Calculated properties

Within r2SCAN, Ba₂AgO₄(001) surface (No. 139) (thickness t = 19.3 Å) is found to have a mean distance to the closest neighbouring atom of 2.232 Å, a distance between the top and bottom atomic planes of the slab of 17.12 Å and a shortest interatomic distance d_min of 2.031 Å.

W-site Sr (Sr_W) in D019 WCo₃ (No. 194) (1-in-6 replacement) was studied in r2SCAN, where its density of states N(E) averaged over approximately E_F ± 0.4 eV equals 0.762 states/eV per atom, its spin polarization P close to the Fermi level equals -37.30 %, its total spin moment per cell equals 9.369 μB and its maximum atom-resolved spin moment equals 0.773 μB.

Within PBEsol, CsLuTe₂(112̄0) surface (No. 194) (thickness t = 11.0 Å) is found to have a surface energy per unit area of 0.42 J/m^2.

MnBiO₄ (No. 65) was studied in PBEsol, where its mean atomic volume equals 12.0 A^3/atom.

A sheet of PdP2S6 (C2) (3 layers) was studied in HSE06+D3, where its electron affinity equals 5.30 eV.

Within r2SCAN, a (100) film of CuNiO2 (about 7 Å thick (on the ordered crystal's own axes), with Ag for the outermost Cu) is found to have a magnetization M of 0.12 μ_B/atom.

Within BEEF-vdW, Zn substituting for Al in NiAs-type AlAs (P63/mmc) (1 in 18) (remark: doubtful: it includes the strain energy of another functional's geometry) is found to have an energy of substitution of 0.75 eV.

Zr₃SnO₈ (No. 215) was studied in DD-r²SCANH, where its computed width of the largest electronic gap close to E_F equals 6.424 eV and its computed energy gap between occupied and unoccupied states equals 6.424 eV.

Within r2SCAN, Pd₅Cu₄(110) surface (No. 139) (thickness t = 11.4 Å) is found to have a surface energy per unit area of 1.67 J/m^2.

Within PBEsol, Sn substituting for Te in 2H-WTe2 (P63/mmc) (1 in 16) (remark: doubtful) is found to have a total spin moment per cell of 0.187 μB and a maximum atom-resolved spin moment of 0.039 μB.

Within SCAN+rVV10, BaAg₃Sb₂ (No. 12) is found to have a density of states N(E) averaged over approximately E_F ± 0.4 eV of 0.234 states/eV per atom.

Within r2SCAN, a neutral interstitial N atom (Nᵢ) in BaSr (No. 194) (36-atom supercell) is found to have a maximum change in position of a host atom of 0.385 Å.